Within DFT-r2SCAN, the (100) surface of W3Mo2 (C2/m) (12.8 Å film) (remark: doubtful: it includes the strain energy of another functional's geometry) is found to have a specific surface energy of 3.7 J m-2.

Within r2SCAN+SOC, a (001) slab of orthorhombic RhGe (film thickness 16.1 Å) (remark: doubtful: it includes the strain energy of another functional's geometry) is found to have a specific surface energy of 1.7 J m-2.

Within PET-OMat-S+D3(BJ) (machine-learned potential), a (110) slab of CdTe (film thickness 7.0 Å) is found to have a specific surface energy of 0.4 J m-2.

A (100) slab of KNi2Se2 (#139) (film thickness 7.8 Å) was studied in DFT-PBEsol, where its specific surface energy equals 0.4 J m-2.

Within SevenNet-0 (machine-learned potential), a (11-20) slab of CoFe (#187) (film thickness 4.9 Å) is found to have a specific surface energy of 2.6 J m-2.

A (100) slab of C38-type MnAlGe (film thickness 9.6 Å) was studied in DFT-PBEsol, where its specific surface energy equals 1.7 J m-2.

A (010) slab of ordered AlP0.2As0.6Sb0.2 (#8) (film thickness 8.1 Å) was studied in r2SCAN+D3(BJ) (remark: doubtful: it includes the strain energy of another functional's geometry), where its specific surface energy equals 0.9 J m-2.

The (10-10) surface of wurtzite AlN (P63mc) (8.1 Å film) was studied in PBE+D4 (remark: doubtful: it includes the strain energy of another functional's geometry), where its specific surface energy equals 2.5 J m-2.

A (10-10) slab of wurtzite BeO (#186) (film thickness 11.7 Å) was studied in SevenNet-0 (machine-learned potential), where its specific surface energy equals 1.2 J m-2.

The (11-20) surface of Ag (R-3m) (7.1 Å film) was studied in DFT-PBEsol, where its specific surface energy equals 1.2 J m-2. In experiments on Ag (Fm-3m), the mean surface energy is 1.14 J/m² (crystal-vapor).

Within DFT-PBEsol, a (110) slab of monoclinic Nb6C5 (#12) (film thickness 9.0 Å) is found to have a specific surface energy of 3.1 J m-2.

The (100) surface of PtNiAl2 (I4/mmm) (6.2 Å film) was studied in DFT-PBEsol, where its specific surface energy equals 1.5 J m-2.

A (010) slab of ordered Ge0.5Sn0.5O2 (#65) (film thickness 13.3 Å) was studied in MACE-MPA-0 (machine-learned potential), where its specific surface energy equals 1.0 J m-2.

Within revPBE, a (11-20) slab of In2NAs (#156) (film thickness 5.8 Å) (remark: doubtful: it includes the strain energy of another functional's geometry) is found to have a specific surface energy of 0.3 J m-2.

A (10-11) slab of PtCu (#166) (film thickness 9.2 Å) was studied in DFT-PBE (remark: doubtful: it includes the strain energy of another functional's geometry), where its specific surface energy equals 1.9 J m-2.

Within DFT-PBEsol, a (001) slab of ordered Hf0.5Zr0.5N (#141) (film thickness 4.6 Å) (remark: doubtful: it includes the strain energy of another functional's geometry) is found to have a specific surface energy of 1.8 J m-2.

A (001) slab of Pt (film thickness 11.9 Å) was studied in PET-OMAD-S (machine-learned potential), where its specific surface energy equals 2.1 J m-2. When Pt (Fm-3m) is measured, the mean surface energy is 2.28 J/m² (solid at melting point).

The (10-10) surface of Ca3Ag3P2As (P-62m) (18.1 Å film) was studied in DFT-PBEsol, where its specific surface energy equals 1.1 J m-2.

A (010) slab of LiLa2RuO6 (#14) (film thickness 8.7 Å) was studied in PET-OMat-S (machine-learned potential) (remark: not the ground state), where its specific surface energy equals 1.1 J m-2.

Within DFT-PBEsol, the (11-20) surface of 1H-CaAlSi (P-6m2) (10.5 Å film) is found to have a specific surface energy of 1.1 J m-2.

Within MACE-MPA-0 (machine-learned potential), the (110) surface of chalcopyrite LiInSe2 (I-42d) (8.4 Å film) is found to have a specific surface energy of 0.4 J m-2.

Within DFT-PBEsol, the (0001) surface of beta-Ge3N4 (P63/m) (6.2 Å film) (remark: doubtful: it includes the strain energy of another functional's geometry) is found to have a specific surface energy of 2.0 J m-2.

A (10-10) slab of NiZnGa2 (#164) (film thickness 10.0 Å) was studied in DFT-PBEsol, where its specific surface energy equals 1.0 J m-2.

A (001) slab of ordered Mg0.8Zn0.2O (#71) (film thickness 14.8 Å) was studied in rigid-ion Morse (force field), where its specific surface energy equals 2.0 J m-2.

A (11-20) slab of ordered InP0.5As0.5 (#166) (film thickness 7.8 Å) was studied in PET-OMat-S (machine-learned potential), where its specific surface energy equals 0.5 J m-2.

A (11-20) slab of AgCuBr2 (#160) (film thickness 4.2 Å) was studied in PET-OMat-S (machine-learned potential), where its specific surface energy equals 0.1 J m-2.

Within optB88-vdW, a (11-20) slab of ordered GaP0.2As0.8 (#160) (film thickness 7.9 Å) (remark: doubtful: it includes the strain energy of another functional's geometry) is found to have a specific surface energy of 0.7 J m-2.

Within DFT-PBEsol, a (10-10) slab of Li5In4 (#164) (film thickness 8.2 Å) (remark: doubtful: the cells may differ in a second way, such as a distortion that only some of them made, so their differences needn't come from the stated change) is found to have a specific surface energy of 0.7 J m-2.

A (0001) slab of Li3Ga2 (#166) (film thickness 9.2 Å) was studied in DFT-PBEsol, where its specific surface energy equals 1.9 J m-2.

A (10-11) slab of CaZn2Sb2 (#164) (film thickness 3.5 Å) was studied in SevenNet-0 (machine-learned potential), where its specific surface energy equals 0.3 J m-2.

A (0001) slab of hcp Zn (#194) (film thickness 12.4 Å) was studied in MACE-MPA-0 (machine-learned potential), where its specific surface energy equals 0.3 J m-2. When it is measured, the surface energy is 0.4 J/m² (single crystal, (0001) face, 298 K, approximate value, cleavage).

A (100) slab of GeSc2Se2Te2 (#44) (film thickness 8.5 Å) was studied in optB88-vdW, where its specific surface energy equals 0.4 J m-2.